rev-vdW-DF2 on r²SCAN+rVV10 geometries predicts that a single Pd adatom on freestanding graphene with one C vacancy, lattice expanded 4% in both in-plane directions (remark: the same calculation in r2SCAN+rVV10 missed its lab check; the saddle is unconfirmed) has a saddle-point energy for permeation relative to the free atom of -4.55 eV and a ΔETS for passing through the sheet (ref. adatom on pristine sheet) of -3.00 eV.
r2SCAN meta-GGA gives an O atom (bonded to 3 Ga at 1.84 to 1.95 Å) in amorphous oxide with a metal composition of In:Ga:Zn = 1:4:1 (non-defective cell, melt-quench realization 2) (remark: such values missed their lab check; a learned potential made the glass) a ¹⁷O quadrupole coupling constant (C_Q) of 5.91 MHz and a quadrupolar asymmetry parameter ηQ of 0.59.
ωB97X-D3(BJ) gives gaseous tBu⁺ (singlet, cation of: tert-butyl radical) a zero-point energy EZP of 3.196 eV.
r²SCAN+rVV10 predicts that the reaction Cl(g) → Cl(surface) on Ru(0001) with O preadsorbed in 25% of the hcp hollows (2×2) after an uptake of 4.0 × 10¹⁴ Cl atoms/cm² (in-plane supercell area: 1.01 nm2) (remark: this method missed its lab check; a rebuilt layer, which a real surface needn't reach) has a mean ΔE_rxn from zero up to this coverage of -3.68 eV.